Relaxed structures from a DFT study of the reaction N2H4* → NH2NH* + H* on Mo(110) precovered with 6.2 I per nm²

They can include metastable forms and reference structures, such as a clean host or a free molecule. Learned potentials proposed many of the starting structures, and made any amorphous part.

A slab (I7Mo64), relaxed in rev-vdW-DF2 with the first 32 atoms held:
71
Lattice="10.9074 0 0 -3.6358 10.2836 0 0 0 22.5" pbc="T T F"
Mo 0 0 6
Mo 2.727 0 6
Mo 5.454 0 6
Mo 8.181 0 6
Mo -0.909 2.571 6
Mo 1.818 2.571 6
Mo 4.545 2.571 6
Mo 7.272 2.571 6
Mo -1.818 5.142 6
Mo 0.909 5.142 6
Mo 3.636 5.142 6
Mo 6.363 5.142 6
Mo -2.727 7.713 6
Mo 0 7.713 6
Mo 2.727 7.713 6
Mo 5.454 7.713 6
Mo 0.909 1.285 8.226
Mo 3.636 1.285 8.226
Mo 6.363 1.285 8.226
Mo 9.089 1.285 8.226
Mo 0 3.856 8.226
Mo 2.727 3.856 8.226
Mo 5.454 3.856 8.226
Mo 8.181 3.856 8.226
Mo -0.909 6.427 8.226
Mo 1.818 6.427 8.226
Mo 4.545 6.427 8.226
Mo 7.272 6.427 8.226
Mo -1.818 8.998 8.226
Mo 0.909 8.998 8.226
Mo 3.636 8.998 8.226
Mo 6.363 8.998 8.226
Mo 1.805 2.573 10.447
Mo 5.448 7.724 10.448
Mo -3.625 10.277 10.404
Mo 5.439 0.009 10.461
Mo 8.166 0.007 10.473
Mo 4.543 2.567 10.47
Mo 7.282 2.563 10.46
Mo 9.986 2.582 10.472
Mo 0.905 5.143 10.476
Mo 3.651 5.132 10.453
Mo 6.366 5.144 10.47
Mo 9.076 5.153 10.461
Mo -2.707 7.717 10.468
Mo 0.017 7.701 10.474
Mo 2.724 7.716 10.476
Mo -0.906 10.264 10.468
Mo 9.171 1.227 12.533
Mo 5.506 3.82 12.547
Mo 0.935 1.279 12.644
Mo 3.58 1.304 12.555
Mo -0.05 3.906 12.576
Mo 1.89 6.376 12.567
Mo 7.237 6.474 12.556
Mo -1.867 9.034 12.565
Mo 3.572 9.028 12.577
Mo 6.377 8.977 12.645
Mo 2.715 3.846 12.744
Mo 4.551 6.442 12.743
Mo 6.354 1.276 12.755
Mo 8.187 3.868 12.756
Mo -0.899 6.435 12.759
Mo 0.905 8.987 12.761
I 4.566 0.575 15.011
I 8.089 1.992 14.956
I 0.993 2.871 14.974
I 4.417 4.59 14.968
I 8.252 5.785 15.011
I 0.88 7.092 15.005
I 4.897 8.39 14.973
